Calculated properties

orthorhombic In2Cd2Zn3S8 (F222), biaxially strained by -3.6% in the (001) plane, cell otherwise fixed by HSEsol (remark: without LO-TO splitting) → top zone-centre optical mode 367 1/cm
hexagonal SrNaAt3 (P63/mmc), at p = 3 GPa by r²SCAN+D3(BJ)-ATM (remark: without LO-TO splitting) → top zone-centre optical mode 196 1/cm
monoclinic RhMo (P2/m), in the unit cell of NbRh by PET-OMat-S (machine-learned potential) → lowest Γ-point phonon frequency excluding acoustic modes (imaginary reported as negative) 90.02 1/cm
orthorhombic Sn2Pb2MgS5 (Imm2) by DFT (PBEsol) (remark: without LO-TO splitting) → top zone-centre optical mode 259 1/cm
rhombohedral ordered Sr0.5Ca0.5Te (R-3m) by PET-OMAD-S (machine-learned potential) → volume 33.5 A^3/atom
CaZnBr2 (R-3m), on the lattice of CaHgBr2 by GW (G0W0 from HSE06) → calculated direct gap E_g,dir 5.122 eV
hexagonal CuPtMg4Ge2 (P-6m2) by r²SCAN+SOC → DOS near E_F (about ±0.2 eV) 0.309 states/eV per atom
Y3TiRu4 (P4/mmm) by DFT (PBEsol) → volume 17.6 A^3/atom
In2Ga2N3As (Pmm2) by DFT (r2SCAN) → density 6.354 g/cc, mean distance to the closest neighbouring atom 2.099 Å, length of lattice vector a 3.479 Å, length of lattice vector b 3.609 Å, cell parameter along the c axis 10.12 Å, average distance from the Ga site to its first coordination shell 2.019 Å
RhCu (Pm-3m) by HSE12 → volume 12.9 A^3/atom
orthorhombic Ni2Se (Cmcm) by DFT (LDA) (remark: without LO-TO splitting) → top zone-centre optical mode 314 1/cm
tetragonal Hg3Mg3S4Se2 (P4mm) by DFT (PBEsol) → ΔE_f -0.69 eV atom⁻¹
cubic AgAuY2 (Fm-3m) by hybrid DFT (HSE06) → DOS near E_F (about ±0.2 eV) 0.470 states/eV per atom, average v_F 5.664 10⁵ m/s
rhombohedral CdPb3STe3 (R3m) by optB86b-vdW → calculated bandgap energy 0.52 eV
tetragonal ordered Sn0.25Ge0.75S2 (P-4) by PET-MAD-S 1.6 (machine-learned potential) → volume 25.3 A^3/atom
rhombohedral Na2GeTeO6 (R-3), in the unit cell of Na2TiTeO6 by DFT (r2SCAN) (remark: without LO-TO splitting) → top zone-centre optical mode 767 1/cm
monoclinic ordered Zn1.5Cd0.5OS (C2), biaxially strained by +3% in the (001) plane, cell otherwise fixed by DFT (PBEsol) → lowest Γ-point phonon frequency excluding acoustic modes (imaginary reported as negative) 81.44 1/cm
monoclinic SnHfGe2O8 (P2/m) by hybrid DFT (HSE06) → calculated direct gap E_g,dir 3.265 eV
tetragonal NiPd2 (I4/mmm), uniaxial strain ε = +1% along [001] by SevenNet-l3i5 (machine-learned potential) (remark: doubtful: it relaxed to a cell whose proportions differ from the given one's by over 8%; without LO-TO splitting) → top zone-centre optical mode 247 1/cm
tetragonal GaZn2Pt (P4/mmm) by hybrid DFT (HSE06) → calculated bandgap energy 0.00 eV
cubic CdCuAgSc (F-43m) by hybrid DFT (HSE06) → ΔE_f -0.22 eV atom⁻¹
tetragonal CuAu2 (I4/mmm) by DFT (PBEsol) → lowest Γ-point phonon frequency excluding acoustic modes (imaginary reported as negative) 76.84 1/cm, phonon-induced electrical resistivity parallel to the basal plane at 300 K 2.976 μΩ·cm, phonon resistivity ρ_ph parallel to c at T = 300 K 3.141 μΩ·cm, λ_e-ph 0.186, mean free path of electrons at 300 K 29.27 nm
trigonal BiZnCsBr6 (P312) by SevenNet-0 (machine-learned potential) → shear modulus (VRH average) 4.50 GPa, polycrystalline Young's modulus (Hill) 12.00 GPa, elastic constant C11 23.55 GPa, elastic constant C12 12.62 GPa, elastic constant C13 8.29 GPa, elastic constant C33 12.03 GPa
monoclinic Rh4As4SO3 (Cm) by MACE-MPA-0 (machine-learned potential) → lowest Γ-point phonon frequency excluding acoustic modes (imaginary reported as negative) 76.21 1/cm
tetragonal AlRh4Ti5 (P4/mmm) by SCAN+rVV10 (remark: doubtful: it includes the strain energy of another functional's geometry) → ΔE_f -0.77 eV atom⁻¹
tetragonal CrMoN (P4/nmm), in the unit cell of NbCrN by OFR2 → DOS near E_F (about ±0.2 eV) 0.514 states/eV per atom
InGa2AlAs4 (P-4m2) by DFT (r2SCAN) → calculated direct gap E_g,dir 0.868 eV
tetragonal ZnWNbTa (I4/mmm) by optB88-vdW → calculated bandgap energy 0.00 eV
L12 MnNi3 (Pm-3m), -2% uniaxial strain along [001] by TM → DOS near E_F (about ±0.2 eV) 0.761 states/eV per atom, average v_F 3.226 10⁵ m/s, spin polarization near the Fermi level 9.28 %, largest single-site spin moment (m_max) 3.287 Bohr magnetons, E_strained − E_unstrained 2.200 meV/atom, σ_uniaxial (tensile > 0) -3.069 GPa; vs measured: unstrained MnNi3 (Pm-3m): ordered moment 3.2 μB (for Mn, ordered alloy)
HfSn2GeO8 (Immm) by DFT (PBEsol) → bulk elastic modulus 201 GPa
orthorhombic CoMn (Pmma) by DFT (r2SCAN) → DOS near E_F (about ±0.2 eV) 0.827 states/eV per atom, average v_F 3.136 10⁵ m/s
NiO2 (P63mc), +0.75% biaxial strain in the (0001) plane by rVV10 (remark: doubtful: it relaxed to a cell whose proportions differ from the given one's by over 8%) → calculated bandgap energy 0.71 eV